DFT results

Sc2Mg2Ni (space group I4/mmm) was studied in r2SCAN meta-GGA, where its net magnetic moment μ equals 0.00 μB per atom. the MgBeSi2P4 (103) surface (space group I-4) was studied in r2SCAN meta-GGA (remark: may be polar), where its surface energy per unit area equals 1.05 J m⁻². CsI5 (space group Cmcm) was studied in r²SCAN+rVV10, where its E_form equals -0.61 eV atom⁻¹. Experimentally, RhAs (Pnma) has a density of 9.72 g/cm³ (cherepanovite). MnP-type RhAs was studied in DFT (PBEsol), where its density equals 9.65 g cm⁻³, its decomposition energy (negative if stable) equals -8 meV per atom and its density of states at the Fermi level equals 0.47 per eV per atom. Within DFT (PBEsol), NaCl-type ThGe is found to have a modulus of rigidity of 45 GPa and an elastic modulus of 116 GPa. Ba3Zr2O7 (space group I4/mmm) was studied in a calculation of effective masses (r²SCAN on HSE06's structure, without spin-orbit coupling) (remark: or more), where its m*e along the heaviest axis equals 50 m₀. Experimentally, ZrO2 (monoclinic, P21/c) has a mean surface energy of 1.9 J/m² (surface enthalpy, derived from experimental data). the anatase-type ZrO2 (100) surface (space group I4_1/amd) was studied in r2SCAN meta-GGA, where its surface energy per unit area equals 1.07 J m⁻². Within r2SCAN meta-GGA, a neutral Al vacancy in Zr3Al2N (space group P4132) is found to have a vacancy-induced change in total magnetic moment of -0.28 Bohr magnetons. As measured, Ag2ZnGeS4 (I-42m) has a band gap of 2.5 eV (tetragonal). Ag2ZnGeS4 (space group I-42m) was studied in DD-r²SCANH with spin-orbit coupling, where its calculated E_gap equals 1.96 eV. The (110) surface of Heusler Co2FeSn (space group Fm-3m) was studied in r2SCAN meta-GGA, where its molecular NH3 adsorption energy (DFT, r2SCAN) equals -0.74 eV. YRhIn2 (space group Cmcm) was studied in r2SCAN meta-GGA, where its density equals 8.08 g cm⁻³, its decomposition energy (negative if stable) equals -5 meV per atom, its cohesive energy Ec equals 4.32 eV atom⁻¹ and its density of states at the Fermi level equals 0.55 per eV per atom. Within r2SCAN meta-GGA, pyrochlore Y2Ge2O7 (space group Fd-3m) is found to have a static dielectric constant κ of 16.7.